Simulation summary

| Formula | Method | Remark | ΔE of reaction with adsorbates at infinite separation [eV] |
|---|---|---|---|
| scission of surface-bound SiH2CH3 into surface-bound CH3 and SiH2 on Ru(0001) | r2SCAN+rVV10//rev-vdW-DF2 | not checked against measurements; a bond is so stretched that an adsorbate may be little more than its pieces | 0.40 |